Calculated properties

Compound & Space group & Case & Theory & Remark & Result \\
\hline
gaseous OsO2F2 & - & name: difluorodioxoosmium & B2GP-PLYP-D3(BJ)//ωB97X-D3(BJ) & not checked against measurements & vertical ionization energy 10.66 eV; adiabatic ionisation energy 10.29 eV; vertical electron affinity 1.85 eV; electron affinity E(optimized neutral) − E(optimized anion) 2.90 eV; vertical detachment energy of the anion 3.58 eV \\
zinc-blende SiGe & No. 216 & $\mathrm{O_{i}}$–$\mathrm{F_{i}}$ complex, an ordered alloy, charge -1, Cs symmetry, local vibrational mode: the highest of 7 found about its light atoms, mainly a stretch of Si-O & r2SCAN meta-GGA & the defect has a further local mode, which wasn't calculated & change in harmonic vibrational frequency upon ¹⁸O labeling of the ¹⁶O atom of the defect -38.8 cm-1; harmonic frequency shift on substituting ³⁰Si for ²⁸Si at a neighboring site 1.63 Å from the defect O atom -8.0 cm-1 \\
gaseous SeI & - & - & PBE0-D3(BJ) & spin-orbit coupling is treated only roughly & electric dipole moment 0.40 D; E(HOMO) -6.52 eV; calculated HOMO–LUMO gap 2.12 eV; E$_{ZPE}$ 1.7 kJ/mol; absolute entropy at 298 K (standard state) 264 J/(mol K); strongest infrared absorption peak, harmonic wavenumber 281 cm-1 \\
amorphous In-Ga-Zn oxide (In:Ga:Zn = 1:1:2) & - & In atom (neighbours O at 2.08, 2.12, 2.17 and 2.42 Å; H at 1.73 Å; nearest metal Zn at 3.05 Å; 1.73 Å from the defect) at an O vacancy holding two H (charge 0; as two H on metals; the missing O was bonded to 3 In and 1 Zn; nearest metals In at 2.1 Å, Zn at 2.3 Å, In at 2.5 Å, In at 2.6 Å and Zn at 3.4 Å) & r2SCAN meta-GGA & not checked against measurements; a learned potential made the glass; includes a lasting rearrangement of the glass; with the core hole its sign may differ & initial-state indium 1s core-electron binding energy minus its mean value in the film without defects 0.47 eV; defect-induced initial-state shift in the In 1s binding energy of the same atom 0.07 eV \\